{"compound": "trigonal Sn₂AuPd₃La₂", "space_group": "P3m1", "method": "r²SCAN", "EFG V_zz (Au) [×10²¹ V/m²]": -2.27, "Au-site field-gradient asymmetry parameter": 0.00, "absolute value of eQV_zz/h at the gold nucleus [MHz]": 30.0, "frequency of the uppermost Au NQR line [MHz]": 15.0}
{"compound": "hexagonal Al₃OsY₁₀", "space_group": "P6₃/mmc", "method": "r²SCAN", "EFG V_zz (Os) [×10²¹ V/m²]": 30.9, "Os-site field-gradient asymmetry parameter": 0.00, "absolute value of eQV_zz/h at the osmium nucleus [MHz]": 642, "frequency of the uppermost Os NQR line [MHz]": 321}
{"compound": "hexagonal Au₂LaBaSb₂", "space_group": "P6₃/mmc", "method": "r²SCAN+rVV10", "EFG V_zz (Au) [×10²¹ V/m²]": 17.1, "Au-site field-gradient asymmetry parameter": 0.00, "absolute value of eQV_zz/h at the gold nucleus [MHz]": 226, "frequency of the uppermost Au NQR line [MHz]": 113}
{"compound": "rhombohedral PdIr₂Ni", "space_group": "R3̄m", "method": "r²SCAN", "EFG V_zz (Ni) [×10²¹ V/m²]": 0.20, "absolute value of eQV_zz/h at the nickel nucleus [MHz]": 0.772, "frequency of the uppermost Ni NQR line [MHz]": 0.386, "EFG V_zz (Ir) [×10²¹ V/m²]": 5.42, "Ir-site field-gradient asymmetry parameter": 0.00}
{"compound": "monoclinic IrCuS₂", "space_group": "C2/m", "method": "r²SCAN", "EFG V_zz (Ir) [×10²¹ V/m²]": 10.1, "Ir-site field-gradient asymmetry parameter": 0.53}
{"compound": "tetragonal IrLaGeP", "space_group": "P4/nmm", "method": "r²SCAN", "EFG V_zz (Ir) [×10²¹ V/m²]": 2.53, "Ir-site field-gradient asymmetry parameter": 0.00}
{"compound": "orthorhombic ZnAuAg₂Ba", "space_group": "Imm2", "method": "r²SCAN", "EFG V_zz (Au) [×10²¹ V/m²]": -12.9, "Au-site field-gradient asymmetry parameter": 0.28}
{"compound": "cubic Bi₄AuPt₂", "space_group": "Fd3̄m", "method": "r²SCAN+rVV10", "EFG V_zz (Pt) [×10²¹ V/m²]": 2.15, "Pt-site field-gradient asymmetry parameter": 0.00, "EFG V_zz (Au) [×10²¹ V/m²]": 0.00}